DFT results

| Formula | Space group | System | Method | Remark | Result |
|---|---|---|---|---|---|
| Ca2Y4NiGaGe4 | P21/m | (001) surface | RPBE | on (001), next to Ni and Y | RPBE activation energy for N2* dissociation 1.07 eV |
| MgNiAl6V8O32 | P1 | - | r2SCAN+rVV10 | - | shear modulus G 44 GPa; elastic modulus 106 GPa |